Simulation summary

Within ωB97M-V/C-PCM//B3LYP-D4 with no outer waters, the reaction of [Co(H2O)6]²⁺ with C2F3O2⁻ in water to give [Co(C2F3O2)(H2O)5]⁺ and H2O (ligand, in any protonation state: trifluoroacetate) (remark: the same calculation in ωB97M-V/SMD missed its lab check) is found to have a log₁₀ K_bind (25 °C) of 5.5.

Within PBE0-D3(BJ)/SMD//B3LYP-D4 with no outer waters, the aqueous equilibrium [Cu(H2O)4]⁺ + C6H6NO6³⁻ ⇌ [Cu(C6H6NO6)(H2O)]²⁻ + 3 H2O (ligand, in any protonation state: nitrilotriacetate) (remark: the same calculation in ωB97M-V/SMD missed its lab check; the method's mean absolute error on like measurements is 8.8 log units) is found to have a log₁₀ K_bind (25 °C) of 17.8.

the aqueous equilibrium [Ru(H2O)6]³⁺ + C2H4NO2⁻ ⇌ [Ru(C2H4NO2)(H2O)4]²⁺ + 2 H2O (ligand, in any protonation state: glycinate) was studied in r2SCAN-D4/SMD//B3LYP-D4 with no outer waters (remark: the same calculation in ωB97M-V/SMD missed its lab check; the method's mean absolute error on like measurements is 8.8 log units), where its log₁₀ K_bind (25 °C) equals 30.2.

Within PBE0-D3(BJ)/SMD//B3LYP-D4 with no outer waters, the solution-phase equilibrium H3SiO4⁻ + [Ba(H2O)9]²⁺ ⇌ [Ba(H3SiO4)(H2O)7]⁺ + 2 H2O (solvent: water) (ligand, in any protonation state: silicate) (remark: the same calculation in ωB97M-V/SMD missed its lab check; the method's mean absolute error on like measurements is 8.8 log units) is found to have a log₁₀ K_bind (25 °C) of 5.5.

Within r2SCAN-D4/SMD//B3LYP-D4 with 12 explicit outer waters, aqueous complex formation ([Zn(H2O)6]^2+ + H2P2O7^2- = [Zn(H2P2O7)(H2O)4] + 2 H2O) (ligand, in any protonation state: pyrophosphate) (remark: the same calculation in ωB97M-V/SMD missed its lab check; the method's mean absolute error on like measurements is 1.9 log units) is found to have a log₁₀ K_bind (25 °C) of 5.5.

Within ωB97M-V/SMD//B3LYP-D4 with 12 explicit outer waters, the displacement of H2O from [IrCl4(H2O)2]⁻ by Cl⁻ to form [IrCl5(H2O)]²⁻ in water (remark: this method missed its lab check; the method's mean absolute error on like measurements is 1.8 log units) is found to have a log₁₀ K_bind (25 °C) of -2.0 and a Δ_rG° at 25 °C of 11.3 kJ mol⁻¹.

the binding of C2H8N2 to [Au(H2O)4]³⁺ in water to give [Au(C2H8N2)(H2O)2]³⁺ and 2 H2O (ligand, in any protonation state: ethylenediamine) was studied in ωB97M-V/C-PCM//B3LYP-D4 with no outer waters (remark: the same calculation in ωB97M-V/SMD missed its lab check), where its log₁₀ K_bind (25 °C) equals 59.0.

Within PBE0-D3(BJ)/SMD//B3LYP-D4 with 12 explicit outer waters, the aqueous equilibrium [Ga(H2O)6]³⁺ + C3H4N2 ⇌ [Ga(C3H4N2)(H2O)5]³⁺ + H2O (ligand, in any protonation state: pyrazole) (remark: the same calculation in ωB97M-V/SMD missed its lab check; the method's mean absolute error on like measurements is 2.2 log units) is found to have a log₁₀ K_bind (25 °C) of 2.5.

Within r2SCAN-D4/SMD//B3LYP-D4 with 12 explicit outer waters, the ligand substitution [Al(HO2)2(H2O)4]⁺ + HO2⁻ → [Al(HO2)3(H2O)3] + H2O in aqueous solution (ligand, in any protonation state: peroxide) (remark: the same calculation in ωB97M-V/SMD missed its lab check; the method's mean absolute error on like measurements is 1.9 log units) is found to have a log₁₀ K_bind (25 °C) of 3.1.

Within ωB97M-V/SMD//B3LYP-D4 with 12 explicit outer waters, the solution-phase equilibrium C2H4NO2⁻ + [Cd(H2O)7]²⁺ ⇌ [Cd(C2H4NO2)(H2O)4]⁺ + 3 H2O (solvent: water) (ligand, in any protonation state: glycinate) (remark: this method missed its lab check; the method's mean absolute error on like measurements is 1.8 log units) is found to have a log₁₀ K_bind (25 °C) of 6.1 and a Δ_rG° at 25 °C of -35.0 kJ mol⁻¹.

Within ωB97M-V/C-PCM//B3LYP-D4 with no outer waters, the binding of Cl⁻ to [FeCl5(H2O)]²⁻ in water to give [FeCl6]³⁻ and H2O (remark: the same calculation in ωB97M-V/SMD missed its lab check) is found to have a log₁₀ K_bind (25 °C) of -2.6.

the aqueous equilibrium [Au(SO3)(H2O)]⁻ + SO3²⁻ ⇌ [Au(SO3)2]³⁻ + H2O (ligand, in any protonation state: sulfite) was studied in ωB97M-V/SMD//B3LYP-D4 with no outer waters (remark: this method missed its lab check; the method's mean absolute error on like measurements is 8.1 log units), where its log₁₀ K_bind (25 °C) equals 15.4 and its Δ_rG° at 25 °C equals -88.0 kJ mol⁻¹.

Within ωB97M-V/SMD//B3LYP-D4 with no outer waters, [La(H2O)9]3+ + H3SiO4- = [La(H3SiO4)(H2O)7]2+ + 2 H2O (aqueous) (ligand, in any protonation state: silicate) (remark: this method missed its lab check; the method's mean absolute error on like measurements is 8.1 log units) is found to have a log₁₀ K_bind (25 °C) of 8.6 and a Δ_rG° at 25 °C of -49.3 kJ mol⁻¹.

Within r2SCAN-D4/SMD//B3LYP-D4 with no outer waters, the reaction of [Sc(HO2)(H2O)5]²⁺ with HO2⁻ in water to give [Sc(HO2)2(H2O)4]⁺ and H2O (ligand, in any protonation state: peroxide) (remark: the same calculation in ωB97M-V/SMD missed its lab check; the method's mean absolute error on like measurements is 8.8 log units) is found to have a log₁₀ K_bind (25 °C) of 17.0.

Within ωB97M-V/SMD//B3LYP-D4 with 12 explicit outer waters, the aqueous equilibrium [Ce(H2O)9]⁴⁺ + HO2⁻ ⇌ [Ce(HO2)(H2O)7]³⁺ + 2 H2O (ligand, in any protonation state: peroxide) (remark: this method missed its lab check; the method's mean absolute error on like measurements is 1.8 log units) is found to have a log₁₀ K_bind (25 °C) of 15.0 and a Δ_rG° at 25 °C of -85.7 kJ mol⁻¹.

the aqueous equilibrium [Ru(C2H8N2)(H2O)4]³⁺ + C2H8N2 ⇌ [Ru(C2H8N2)2(H2O)2]³⁺ + 2 H2O (ligand, in any protonation state: ethylenediamine) was studied in ωB97M-V/SMD//B3LYP-D4 with no outer waters (remark: this method missed its lab check; the method's mean absolute error on like measurements is 8.1 log units), where its log₁₀ K_bind (25 °C) equals 23.2 and its Δ_rG° at 25 °C equals -132.3 kJ mol⁻¹.

Within ωB97M-V/SMD//B3LYP-D4 with no outer waters, the reaction of [Co(H2O)6]²⁺ with H2PO4⁻ in water to give [Co(H2PO4)(H2O)5]⁺ and H2O (ligand, in any protonation state: phosphate) (remark: this method missed its lab check; the method's mean absolute error on like measurements is 8.1 log units) is found to have a log₁₀ K_bind (25 °C) of 4.9 and a Δ_rG° at 25 °C of -28.1 kJ mol⁻¹.

the reaction [Cu(NH2OH)(H2O)3]⁺ + NH2OH ⇌ [Cu(NH2OH)2(H2O)]⁺ + 2 H2O in water (ligand, in any protonation state: hydroxylamine) was studied in DLPNO-CCSD(T)/CBS//B3LYP-D4 plus ωB97M-V/SMD solvation with no outer waters (remark: the same calculation in ωB97M-V/SMD missed its lab check; the method's mean absolute error on like measurements is 9.5 log units), where its log₁₀ K_bind (25 °C) equals 6.8.

Within PBE0-D3(BJ)/SMD//B3LYP-D4 with no outer waters, the aqueous ligand exchange [HfF2(H2O)6]²⁺ + F⁻ → [HfF3(H2O)5]⁺ + H2O (remark: the same calculation in ωB97M-V/SMD missed its lab check; the method's mean absolute error on like measurements is 8.8 log units; a structure keeps a stray imaginary mode) is found to have a log₁₀ K_bind (25 °C) of 23.5.

the aqueous equilibrium [Co(H2O)6]²⁺ + C2H3N3 ⇌ [Co(C2H3N3)(H2O)5]²⁺ + H2O (ligand, in any protonation state: 1,2,4-triazole) was studied in r2SCAN-D4/SMD//B3LYP-D4 with 12 explicit outer waters (remark: the same calculation in ωB97M-V/SMD missed its lab check; the method's mean absolute error on like measurements is 1.9 log units), where its log₁₀ K_bind (25 °C) equals 2.6.

Within LC-ωPBE-D3(BJ)/SMD//B3LYP-D4 with no outer waters, the aqueous equilibrium [Ru(NH3)2(H2O)4]²⁺ + NH3 ⇌ [Ru(NH3)3(H2O)3]²⁺ + H2O (remark: the same calculation in ωB97M-V/SMD missed its lab check; the method's mean absolute error on like measurements is 8.8 log units) is found to have a log₁₀ K_bind (25 °C) of 9.5.

Within PBE0-D3(BJ)/SMD//B3LYP-D4 with 12 explicit outer waters, C2H3N binding to [Co(H2O)6]²⁺ in water (giving [Co(C2H3N)(H2O)5]²⁺ + H2O) (ligand, in any protonation state: acetonitrile) (remark: the same calculation in ωB97M-V/SMD missed its lab check; the method's mean absolute error on like measurements is 2.2 log units) is found to have a log₁₀ K_bind (25 °C) of 2.3.

the aqueous equilibrium [In(H2O)6]³⁺ + C2H6O2 ⇌ [In(C2H6O2)(H2O)5]³⁺ + H2O (ligand, in any protonation state: ethylene glycol) was studied in PBE0-D3(BJ)/SMD//B3LYP-D4 with 12 explicit outer waters (remark: the same calculation in ωB97M-V/SMD missed its lab check; the method's mean absolute error on like measurements is 2.2 log units; a species may have a lower form), where its log₁₀ K_bind (25 °C) equals -0.9.

Within ωB97M-V/SMD//B3LYP-D4 with 12 explicit outer waters, [In(H2O)6]^3+ + C2H3N3 <=> [In(C2H3N3)(H2O)5]^3+ + H2O (aqueous) (ligand, in any protonation state: 1,2,3-triazole) (remark: this method missed its lab check; the method's mean absolute error on like measurements is 1.8 log units) is found to have a log₁₀ K_bind (25 °C) of 2.9 and a Δ_rG° at 25 °C of -16.8 kJ mol⁻¹.